Calculated properties

[PBE] monoclinic Ni2CoFe2Mn (P2/m, monoclinic), (001) surface plane, 18.3 Å film: electron work function = 4.77 eV
[PET-OMat-S+D3(BJ) (machine-learned potential)] tetragonal Zn5S4Se (I-4, tetragonal), neutral antisite Se on the S sublattice (Se_S), 30-atom cell, from the pure elements: energy of formation = 0.48 eV
[PET-OMat-S (machine-learned potential)] rhombohedral TaTiSi2 (R-3m, rhombohedral): mean atomic volume = 16.8 A^3/atom
[PBEsol] rhombohedral AlGa2InO6 (R3, rhombohedral), neutral In-site vacancy (V_In), 40-atom cell: total spin magnetic moment of the cell = 2.999 μ_B, largest atomic spin magnetic moment = 0.390 μ_B
[SevenNet-l3i5 (machine-learned potential)] AlGa3As4 (Pm-3m), Hg substituting for Al, 1 in 4: substitution energy E_sub = 1.10 eV
[PBE] rhombohedral ZnMgO2 (R-3m, rhombohedral), neutral Mg-site vacancy (V_Mg), 32-atom cell, from the pure elements: energy of formation = 7.30 eV
[revPBE] hexagonal NiMoP (P-62m, hexagonal), neutral P-site vacancy (V_P) (3-fold site), 27-atom cell, from the pure elements (remark: doubtful: it includes the strain energy of another functional's geometry): energy of formation = 2.45 eV
[r²SCAN] hcp Ir (P6_3/mmc, hexagonal), (10-10) surface plane, 11.8 Å film: electron work function = 5.54 eV; vs experiment: Ir (Fm-3m): work function = 5.3 eV (clean surface in vacuum)
[rev-vdW-DF2] pyrochroite H2MnO2 (P-3m1), sheet, 3 layers (remark: not the ground state): E_vac − E_VBM = 2.12 eV
[PBE] tetragonal HgCd4S5 (I-4m2, tetragonal), (100) surface plane, 4.2 Å film: E_vac − E_VBM = 5.88 eV
[LDA] trigonal AlScYN3 (P3m1, trigonal), neutral Sc-site vacancy (V_Sc), 24-atom cell: computed largest gap near E_F = 0.611 eV, computed E_gap (HOMO-LUMO) = 0.000 eV
[optB86b-vdW] NaFe4Sb12 (Im-3), Ni substituting for Fe, 12.5% Ni: near-Fermi-level density of states (DOS, window half-width ≈ 0.4 eV) = 0.659 states/eV per atom, spin polarization around the Fermi energy = -44.59 %, total spin magnetic moment of the cell = 4.077 μ_B, largest atomic spin magnetic moment = 0.759 μ_B